| Crystal | Space group | System | Theory | Remark | Surface energy [J/m2] |
|---|---|---|---|---|---|
| calcium chloride (CaCl$_2$) | No. 225 | (111) surface plane, t$_{film}$ = 15.3 Å | SCAN | doubtful: it includes the strain energy of another functional's geometry | 0.23 |